DFT results

Formula; Method; Remark; Result
BaₓSr₁₋ₓTiO₃ (x = 0.5)/SrSnₓTi₁₋ₓO₃ (x = 0.75) heterojunction on SrTiO₃(001); a dielectric-dependent hybrid + SOC; this method failed a lab check: barrier for electrons; electron barrier from the first layer into the second 1.421 eV
KTaO3/KNbO3 on KNbO3(001); a dielectric-dependent hybrid + SOC; this method failed a lab check: barrier for electrons; electron barrier from the first layer into the second -0.661 eV
LaYO3/BaHf0.75Sn0.25O3 on BaHf0.75Sn0.25O3(001); a dielectric-dependent hybrid + SOC; this method failed a lab check: barrier for electrons; electron barrier from the first layer into the second -1.375 eV
AlₓGa₁₋ₓAs (x = 0.25)/AlP₁₋ₓSbₓ (x = 0.1875) heterojunction on GaAs(001); HSE06 + SOC; -; "electron barrier from the first layer into the second -0.412 eV; hole barrier from the first layer into the second 0.310 eV; theoretical first layer's gap 1.623 eV; theoretical second layer's gap 1.522 eV"
AlAs₁₋ₓSbₓ (x = 0.6875)/GaAs₁₋ₓSbₓ (x = 0.25) heterojunction on InP(001); HSE06 + SOC; -; "electron barrier from the first layer into the second -0.579 eV; hole barrier from the first layer into the second -0.145 eV; theoretical first layer's gap 1.324 eV; theoretical second layer's gap 0.600 eV"
InP/InAs0.125P0.875 on InP(110); HSE06 + SOC; -; "electron barrier from the first layer into the second -0.042 eV; hole barrier from the first layer into the second -0.099 eV; theoretical first layer's gap 1.384 eV; theoretical second layer's gap 1.244 eV"
SrHfO₃/AgNbO₃ heterojunction on NdScO₃(001); a dielectric-dependent hybrid + SOC; this method failed a lab check: barrier for electrons; electron barrier from the first layer into the second -2.832 eV
SrₓPb₁₋ₓTiO₃ (x = 0.5)/La₀.₅Y₀.₅Al₀.₇₅Sc₀.₂₅O₃ heterojunction on SrTiO₃(001); a dielectric-dependent hybrid + SOC; this method failed a lab check: barrier for electrons; electron barrier from the first layer into the second 3.080 eV
Si₁₋ₓGeₓ (x = 0.84375)/Si₀.₄₆₈₇₅Ge₀.₄₆₈₇₅Sn₀.₀₆₂₅ heterojunction on Si₀.₅Ge₀.₅(001); HSE06 + SOC; -; "electron barrier from the first layer into the second -0.168 eV; hole barrier from the first layer into the second 0.190 eV; theoretical first layer's gap 0.794 eV; theoretical second layer's gap 0.817 eV"
InₓAl₁₋ₓAs (x = 0.5)/Al₀.₆₈₇₅Ga₀.₃₁₂₅As₀.₅₆₂₅Sb₀.₄₃₇₅ heterojunction on InP(110); HSE06 + SOC; -; "electron barrier from the first layer into the second 0.468 eV; hole barrier from the first layer into the second -0.337 eV; theoretical first layer's gap 1.420 eV; theoretical second layer's gap 1.550 eV"
AlₓGa₁₋ₓN (x = 0.6875)/InₓAl₁₋ₓN (x = 0.1875) heterojunction on GaN(0001); HSE06 + SOC; -; "electron barrier from the first layer into the second -0.540 eV; theoretical first layer's gap 4.447 eV"
AlₓGa₁₋ₓAs (x = 0.9375)/Zn₀.₆₂₅Cd₀.₃₇₅S₀.₅₆₂₅Se₀.₄₃₇₅ heterojunction on GaAs(110); HSE06 + SOC; this method failed a lab check: barrier for electrons; electron barrier from the first layer into the second -0.491 eV
MgSe₁₋ₓTeₓ (x = 0.25)/ZnₓCd₁₋ₓTe (x = 0.9375) heterojunction on ZnTe(001); HSE06 + SOC; -; "electron barrier from the first layer into the second 0.200 eV; hole barrier from the first layer into the second -1.214 eV; theoretical first layer's gap 2.929 eV; theoretical second layer's gap 1.915 eV"
β-AlGaO3/β-Al0.75Ga1.25O3 on β-AlGaO3(001); a dielectric-dependent hybrid + SOC; -; "electron barrier from the first layer into the second -0.281 eV; theoretical first layer's gap 6.349 eV; theoretical second layer's gap 5.994 eV"
InₓAl₁₋ₓAs (x = 0.75)/InP heterojunction on InP(001); HSE06 + SOC; -; "electron barrier from the first layer into the second 0.122 eV; hole barrier from the first layer into the second 0.384 eV; theoretical first layer's gap 0.878 eV; theoretical second layer's gap 1.384 eV"
MgSe₁₋ₓTeₓ (x = 0.125)/MgSe heterojunction on MgSe₀.₉₃₇₅Te₀.₀₆₂₅(001); HSE06 + SOC; -; "electron barrier from the first layer into the second 0.005 eV; hole barrier from the first layer into the second 0.413 eV; theoretical first layer's gap 3.075 eV; theoretical second layer's gap 3.493 eV"